Calculated properties

We ran optB86b-vdW on r2SCAN geometries on Au on the O site in IrO2 (P4_2/mnm) (remark: not checked against measurements) and found that its heat of solution of gold (references: bulk Au, O2) is 7.11 eV. When an Hf atom inserted into amorphous Si3N4 (q = +1, midgap Fermi level, mean over the most stable site in each supercell) is calculated with DD-PBE0 on r2SCAN geometries (remark: not checked against measurements; a learned potential made the glass; the guest binds to a flaw of the glass in some cells; charge or spin leaves the guest in some cells), the E_sol vs. isolated Hf atom is -6.15 eV.